DFT results

Crystal  Space group  Case  Functional  Remark  Result  expt.
Sb2GaP2As  P3m1  -  PBE+D3(BJ)  -  mean atomic volume 27.4 Å³/atom  -
VN  P4/nmm  -  PBE  -  DOS at the Fermi level 0.769 states/eV per atom; mean magnitude of the group velocity on the Fermi surface 4.528 10⁵ m/s; total energy with respect to the NaCl-type structure -16.15 meV per atom  -
2H-AgCoO2  P63/mmc  +2.25% biaxial strain in the (0001) plane, other dimensions held  PBEsol  -  min. optical phonon freq. at Γ (imag. as negative) 47.16 cm⁻¹  -
zinc blende AlP  -  biaxial ε∥ = -2%, (110) plane  PET-OMat-S (machine-learned potential)  without LO-TO splitting  top zone-centre optical mode 445 cm⁻¹  unstrained AlP (sphalerite, F-43m): zone-centre TO phonon 439 cm⁻¹ (298 K)
ordered Ge₀.₅Si₀.₅O₂  P2₁/c  -  PBE  -  mean atomic volume 8.8 Å³/atom  -
double perovskite Cs₂AgAsCl₆  -  +1.2% axial strain in the [001] direction  PBE  -  crystallographic density Dx 3.713 g cm⁻³; nearest-neighbor distance averaged over all atoms 2.791 Å; shortest Cs–neighbor distance in the first coordination shell 3.722 Å; longest Cs–neighbour distance in the first coordination sphere 3.751 Å; average transverse strain -0.405 %  -
Co₂ZrSi₂  I4/mmm  -0.75% axial strain in the [110] direction  PBEsol  without LO-TO splitting  top zone-centre optical mode 515 cm⁻¹  -
HfWS₈  P422  -  PBE  -  electronic DOS in a window of about ±0.2 eV centered on the Fermi energy 0.301 states/eV per atom  -
PdFePtNi₉  P4mm  -  PBE  -  magnetic moment 0.77 μB/atom  -
Pb₂AuSbS₄  Pmmm  under 1.5 GPa  PET-OMat-S (machine-learned potential)  -  mean atomic volume 23.9 Å³/atom  -
BaPbNiO₃  Imm2  under 2.5 GPa  PBEsol  -  lattice constant a 3.710 Å; lattice constant b 3.827 Å; unit-cell parameter c 12.80 Å; crystallographic density Dx 8.244 g cm⁻³; nearest-neighbor distance averaged over all atoms 2.110 Å; average distance from the Ni site to its 4 nearest neighbors 1.895 Å  -
L10 NiCu  P4/mmm  +1.5% biaxial strain in the (100) plane  LDA  doubtful  electronic DOS in a window of about ±0.2 eV centered on the Fermi energy 1.077 states/eV per atom  -